Calculated properties

## Ga$_{2}$O$_{3}$ (amorphous), O atom (bonded to 3 Ga; 3.31 Å from the defect) at an O vacancy holding one H (charge +1; as H on metal; the missing O was bonded to 3 Ga; nearest metals Ga at 1.7 Å, Ga at 2.1 Å, Ga at 2.3 Å, Ga at 3.3 Å and Ga at 3.3 Å)
HSE06 on r2SCAN geometries results
remark: such values missed their lab check; a learned potential made the glass
C_Q (e²qQ/h) of ¹⁷O: 5.90 MHz

## non-crystalline In–Ga–Zn oxide with [In]:[Ga]:[Zn] = 3:2:1, O atom (bonded to 3 In at 2.07 to 2.18 Å), pristine structure from quench run 6
HSE06 on r2SCAN geometries results
remark: such values missed their lab check; a learned potential made the glass
C_Q (e²qQ/h) of ¹⁷O: 5.46 MHz

## amorphous In-Ga oxide (In:Ga = 2:1), O atom (bonded to 2 In and 1 Ga; 3.81 Å from the defect) at an O vacancy holding one H (charge +1; as H on metal; the missing O was bonded to 2 In and 1 Ga; nearest metals In at 1.9 Å, Ga at 2.0 Å, In at 2.5 Å, In at 3.4 Å and In at 3.4 Å)
r2SCAN results
remark: such values missed their lab check; a learned potential made the glass
C_Q (e²qQ/h) of ¹⁷O: 3.11 MHz
asymmetry η$_{Q}$ of the quadrupole coupling tensor: 0.49

## amorphous In-Ga-O with In:Ga = 1:2, O atom (bonded to 3 Ga; 3.72 Å from the defect) at an O vacancy holding one H (charge +1; as H on metal; the missing O was bonded to 1 In and 2 Ga; nearest metals Ga at 1.9 Å, In at 2.2 Å, Ga at 2.3 Å, Ga at 3.1 Å and Ga at 3.7 Å)
LAK on r2SCAN geometries results
remark: such values missed their lab check; a learned potential made the glass
C_Q (e²qQ/h) of ¹⁷O: 6.28 MHz

## amorphous In-Zn-O with In:Zn = 1:1, O atom (bonded to 1 In and 3 Zn; 3.19 Å from the defect) at an O vacancy (charge 0; the missing O was bonded to 1 In and 2 Zn; nearest metals Zn at 1.4 Å, Zn at 1.7 Å, In at 1.9 Å, Zn at 3.4 Å and Zn at 3.5 Å)
r2SCAN results
remark: such values missed their lab check; a learned potential made the glass
C_Q (e²qQ/h) of ¹⁷O: -2.75 MHz
asymmetry η$_{Q}$ of the quadrupole coupling tensor: 0.61

## amorphous In-Zn-O with In:Zn = 1:3, O atom (bonded to 1 In and 3 Zn at 1.93 to 2.13 Å), pristine structure from quench run 5
HSE06 on r2SCAN geometries results
remark: such values missed their lab check; a learned potential made the glass
C_Q (e²qQ/h) of ¹⁷O: 1.78 MHz

## amorphous Ga-Zn-O with Ga:Zn = 1:5, O atom (bonded to 2 Ga and 1 Zn; 2.86 Å from the defect) at an O vacancy (charge +2; the missing O was bonded to 1 Ga and 3 Zn; nearest metals Zn at 2.2 Å, Zn at 2.4 Å, Zn at 2.8 Å, Ga at 2.9 Å and Ga at 3.1 Å)
r2SCAN results
remark: such values missed their lab check; a learned potential made the glass; includes a lasting rearrangement of the glass; the sign means little, as η is near 1
C_Q (e²qQ/h) of ¹⁷O: 4.97 MHz
asymmetry η$_{Q}$ of the quadrupole coupling tensor: 0.94

## amorphous Ga-Zn-O with Ga:Zn = 1:2, O atom (bonded to 2 Ga and 1 Zn; 2.80 Å from the defect) at an O vacancy (charge 0; the missing O was bonded to 3 Ga and 1 Zn; nearest metals Ga at 1.6 Å, Ga at 1.7 Å, Ga at 2.1 Å, Zn at 2.4 Å and Ga at 3.1 Å)
LAK on r2SCAN geometries results
remark: such values missed their lab check; a learned potential made the glass
C_Q (e²qQ/h) of ¹⁷O: 4.72 MHz